cubic Mo (molybdenum) (Im-3m), C-P pair (interstitial C and P on Mo's site), 108-site supercell by r2SCAN => C–P distance in the lowest-energy configuration found 1.76 Å